Calculated properties

compound	symmetry	system	method	result	measured
Ru3Nb2Ti	P4/mmm, No. 123	-	PBEsol	mean density of states in a window of roughly ±0.4 eV centred on E_F 0.879 states/eV per atom	-
LaTiBiO6	P312	-	SevenNet-l3i5 (machine-learned potential)	ΔE_f -2.33 eV per atom	-
CsBH4 (cesium borohydride)	F-43m, No. 216	-	HSE06+BSE	exciton binding energy (lowest direct state) 1.308 eV; E_X (lowest bright state) 5.738 eV; index of refraction at 589 nm (excitons included) 1.669	CsBH4 (Fm-3m): refractive index = 1.498 (at 589 nm)
CuAuY2	P4/mmm, No. 123	-	HSE06	bulk modulus B 79 GPa	-
GaInMgO4	R3m, No. 160	-3% (0001) biaxial strain, out-of-plane dimension fixed	r2SCAN	⟨d_NN⟩ 1.944 Å; shortest bond length from O to its first coordination sphere 1.873 Å; distance from O to its farthest first-shell neighbor 2.149 Å	-
RhMnTiGe	F-43m, No. 216	-	HSE06	calculated bandgap 1.03 eV	-
GaB2As3	P3m1, No. 156	-	PET-OMAD-S (machine-learned potential)	κ_l,avg (300 K) 50.35 W m⁻¹ K⁻¹; κ_L (⊥ c, 300 K) 61.75 W m⁻¹ K⁻¹; lattice thermal conductivity parallel to c (300 K) 27.57 W m⁻¹ K⁻¹; isotopically pure lattice thermal conductivity κ_pure at room temperature, averaged over x, y and z 51.55 W m⁻¹ K⁻¹	-
Cu3ZnO4	Pm-3m, No. 221	-	HSE06+D3(BJ)	mean density of states in a window of roughly ±0.4 eV centred on E_F 0.422 states/eV per atom; maximum zone-centre phonon frequency ω_max of the modelled cell 497.9 cm⁻¹	-
AlCuCoNb	F-43m, No. 216	-	LDA	ΔE_f -0.33 eV per atom	-
MgZn3S2Te2	C2	+1.6% uniaxial strain along [100]	PBEsol	strain energy 1.029 meV per atom; tension-positive uniaxial stress 0.860 GPa	-
Al2Ga3InP4As2	Cm, No. 8	-	r2SCAN	m_h* (harmonic average over directions) 0.239 m0; maximum zone-centre phonon frequency ω_max of the modelled cell 439.2 cm⁻¹; formation energy referenced to the Cm phases of Ga2AlP2As and In2AlP2As 11.79 meV per atom	-
HfLaBa2O6	C2/m, No. 12	-	PBEsol	mean density of states in a window of roughly ±0.4 eV centred on E_F 0.837 states/eV per atom; shear modulus (VRH average) 43.09 GPa; polycrystalline Young's modulus (Hill) 114.6 GPa; Hill-averaged Poisson ratio 0.330; polycrystalline P-wave velocity 4.915 km s⁻¹; v_t (polycrystal) 2.478 km s⁻¹	-